Calculated properties

Ir2AgCuAl12 in P3m1, at 10 GPa | DFT (r2SCAN) | volume change: -8.771 %
Pb3Ge13 in #156, under an applied pressure of 4 GPa | DFT-PBE | volume change: -6.956 %
tetragonal WO3 in #130, under an applied pressure of 4 GPa | DFT-PBEsol | volume change: -4.917 %
TaNbC2 in #166, under an applied pressure of 3 GPa | DFT-PBEsol | volume change: -0.881 %
Li2NbBiSe6 in R-3, at 6 GPa | DFT-PBEsol | volume change: -10.30 %
2H-NbS2 in #194, under an applied pressure of 4 GPa | PBE+D3(BJ) | volume change: -6.180 %
GaInNAs in #160, under an applied pressure of 4 GPa | rVV10 | volume change: -6.393 %
Mo5B2Si in I4/mcm, at 7.5 GPa | DFT (r2SCAN) | volume change: -2.481 %
LiBiO3 in R-3c, at 2 GPa | DFT-PBEsol | volume change: -1.665 %
FeO in I-4m2, at 6 GPa | DFT (LDA) | volume change: -7.671 %
LaYAl2O6 in #123, under an applied pressure of 4.5 GPa | DFT (r2SCAN) | volume change: -1.960 %
TaWAs2Cl2 in #187, under an applied pressure of 2 GPa | PBE+D3(BJ) | volume change: -3.223 %